Cl substituting for Si at the Σ3 (112)[1-10] symmetric tilt grain boundary in fluorite CoSi2, most stable site, one solute atom per 1.04 nm² by DFT (r2SCAN) → shortest Cl-Co distance from the solute 2.23 Å, shortest Cl-Si distance from the solute 2.63 Å, atoms-in-molecules (AIM) charge of the Cl solute atom -0.58 e, Voronoi volume V_V of solute Cl 17.3 Å^3